Computed values

DFT-PBEsol predicts that Cr5Al(110) [P4/mmm] (film 6.1 angstroms in thickness) (remark: doubtful) has an average DOS within approximately ±0.2 eV of the Fermi level of 1.128 states/eV per atom, a spin polarisation near the Fermi level of 11.08 % and a maximum site-projected spin moment of 1.771 Bohr magnetons.
r2SCAN+SOC gives PtB [P-3m1] an average DOS within approximately ±0.2 eV of the Fermi level of 0.085 states/eV per atom.